DFT results

Within r²SCAN, diffusion of interstitial Al along the Σ3(112)[1-10] symmetric tilt grain boundary of RhAl with the CsCl structure (remark: not checked against measurements; a path might leave an antisite behind) is found to have a migration barrier in the easiest direction minus the bulk's, plus the segregation energy of -2.52 eV.